clean InAs(001)(2×4)-β2, reaction Ga(CH3)3(g) → Ga(CH3)2* + CH3* (dissociative adsorption; Ga(CH3)2 goes to the As atom and CH3 to the In atom) at a threefold atom at the trench's edge and the dimer atom that it bears (bare In and bare As), 2.96 nm² slab cell | r2SCAN+rVV10 | zero-point correction to Ea from the adsorbed state: 0.00 eV | zero-point correction to ETS, with the separated reactants as the zero of energy: 0.05 eV | ZPE(adsorbed state before reaction) − ZPE(separated reactants): 0.04 eV | change in zero-point energy from the separated reactants to the product: 0.04 eV
otherwise H-terminated Ge(001)-(2×1), reaction Si2Cl6(g) → Si2Cl5* + Cl* (dissociative adsorption) at the two atoms of one dimer (bare Ge and bare Ge), 2.56 nm² slab cell | r2SCAN+rVV10 | zero-point correction to Ea from the adsorbed state: -0.01 eV | zero-point correction to ETS, with the separated reactants as the zero of energy: 0.00 eV | ZPE(adsorbed state before reaction) − ZPE(separated reactants): 0.01 eV | change in zero-point energy from the separated reactants to the product: 0.02 eV
(101)-oriented alpha-cristobalite SiO2 with a silanol number of 4.9 OH/nm2 (all single silanols), reaction Ta-O-H* + ZnEt2 → Ta-O-ZnEt* + C2H6 (next cycle's ligand exchange; following O-H* + TaCl5 → O-TaCl4* + HCl and then O-TaCl4* + H2O → O-TaCl3(OH)* + HCl and then O-TaCl3(OH)* + H2O → O-TaCl2(OH)2* + HCl and then O-TaCl2(OH)2* + H2O → O-TaCl(OH)3* + HCl and then O-TaCl(OH)3* + H2O → O-Ta(OH)4* + HCl; the grafted Ta is bonded to one O and one OH of the surface), periodic cell with a 1.63 nm² cross section | r2SCAN+rVV10 | ΔE_ZPE for the forward barrier from the adsorbed state: -0.10 eV | ΔZPE‡ relative to the separated reactants: -0.06 eV | change in zero-point energy upon adsorption, before any reaction: 0.04 eV | change in zero-point energy from isolated reactants to isolated products: 0.06 eV
InN(0001) with adsorbed H, reaction H2O(g) + H* → OH* + H2(g) (exchange with a surface group; the molecule's H atom bonds to the surface group's H atom, and the rest of the molecule stays on the surface) at a surface In atom, fractional H surface coverage 0.75, slab supercell with 1.30 nm² surface area per side | r2SCAN+rVV10 | zero-point correction to Ea from the adsorbed state: -0.10 eV | zero-point correction to ETS, with the separated reactants as the zero of energy: 0.00 eV | ZPE(adsorbed state before reaction) − ZPE(separated reactants): 0.10 eV | zero-point vibrational energy (ZPVE) correction to the reaction energy between separated reactants and separated products: -0.10 eV
H-terminated 4H-SiC(0001) (one H per surface Si atom), etch step (*C)3Si• + COF2(g) → (*C)3SiF + COF(g) (the dangling bond taking F from COF2), periodic slab with a lateral area of 0.98 nm² | r2SCAN+rVV10 (remark: on the hexagonally stacked one of this polytype's two terraces) | ZPE(TS) − ZPE(adsorbed reactant): -0.08 eV | ZPE correction to ETS (referenced to the separated reactants): -0.07 eV | ΔE_ZPE of adsorption into the pre-reaction state: 0.01 eV | zero-point contribution to ΔE_rxn from separated reactants to separated products: -0.07 eV
bixbyite In2O3(111) ALD starting surface with 3.4 bridging hydroxyls (OH) per nm², reaction O-ZnMe* + H2O → O-Zn(OH)* + CH4 (co-reactant's ligand exchange; following O-H* + ZnMe2 → O-ZnMe* + CH4; the grafted Zn is bonded to one O and one OH of the surface), 1.78 nm² slab cell | r2SCAN+rVV10 | zero-point correction to Ea from the adsorbed state: -0.14 eV | zero-point correction to ETS, with the separated reactants as the zero of energy: -0.02 eV | ZPE(adsorbed state before reaction) − ZPE(separated reactants): 0.12 eV | zero-point vibrational energy (ZPVE) correction to the reaction energy between separated reactants and separated products: 0.07 eV
bare In0.5Ga0.5As(110), etch step *AsH2 + *AsH → *As + AsH3(g) (AsH3 forming from AsH2 and a neighbouring AsH; once the site has reacted with 3 HCl), 1.46 nm² cell | r2SCAN+rVV10 (remark: the alloy is an ordered stand-in; the initial surface may have a lower form; the saddle covers only a later part of the step) | zero-point energy change from initial to transition state: -0.10 eV
clean anatase (101) face of TiO2, reaction AlMe2(OiPr) → AlMe(OiPr)* + Me* (dissociative adsorption), periodic cell with a 1.16 nm² cross section | r2SCAN+rVV10 | ΔE_ZPE for the forward barrier from the adsorbed state: -0.04 eV | ΔZPE‡ relative to the separated reactants: 0.00 eV | change in zero-point energy upon adsorption, before any reaction: 0.04 eV | ZPE contribution to the product energy relative to the separated reactants: 0.01 eV
(100)-oriented Si0.5Ge0.5 with a 2×1 surface whose dimer atoms each carry one Cl, etch step (*Ge)2SiCl2 → the surface without it + SiCl2(g) (SiCl2 leaving; once the site has reacted with 1 HCl), at the Si that starts bonded to Cl at 2.05, Cl at 2.07, Ge at 2.40 and Ge at 2.41 Å, whose 2.41 Å bond breaks, whose 2.40 Å bond breaks, 1.22 nm² cell | r2SCAN+rVV10 (remark: includes the strain of a crowded layer; one random arrangement of the alloy; the saddle may be that of another motion) | zero-point energy change from initial to transition state: -0.05 eV
β-Si3N4(0001) (NH2: 6.0 nm⁻², NH: 6.0 nm⁻²), etch step (*N)2(*NH)Si(CF3) + HF(g) + H2O(g) → (*N)2SiF(CF3) + *NH2 + H2O(g) (HF breaking the Si-N back bond (to *NH), with H2O as the proton's relay), periodic slab with a lateral area of 1.50 nm² | r2SCAN+rVV10 (remark: a proton is already shared or passed in the adsorbed state) | ZPE(TS) − ZPE(adsorbed reactant): 0.01 eV | ΔZPE for co-adsorption of both molecules prior to reaction: 0.17 eV
β-ZrF4(-111) surface, ligand transfer F* + SOCl2 → Cl* + SOFCl, which hands Cl to a top Zr atom (originally bonded to 6 F), lateral cell area of 1.80 nm² | r2SCAN+rVV10 | zero-point vibrational energy correction to the barrier from the adsorbed state: -0.02 eV | ZPE(TS) − ZPE(separated reactants): 0.02 eV | ZPE correction to E_ads before reaction: 0.03 eV | zero-point vibrational energy correction to the overall reaction energy, separated reactants to separated products: 0.01 eV
unpassivated clean AlSb(110) surface, reaction AsH2C(CH3)3(g) → AsHC(CH3)3* + H* (dissociative adsorption; AsHC(CH3)3 goes to the Al atom and H to the Sb atom) at two bonded surface atoms (bare Al and bare Sb), 1.61 nm² slab cell | r2SCAN+rVV10 | zero-point correction to Ea from the adsorbed state: -0.11 eV | zero-point correction to ETS, with the separated reactants as the zero of energy: -0.09 eV | ZPE(adsorbed state before reaction) − ZPE(separated reactants): 0.02 eV | change in zero-point energy from the separated reactants to the product: -0.03 eV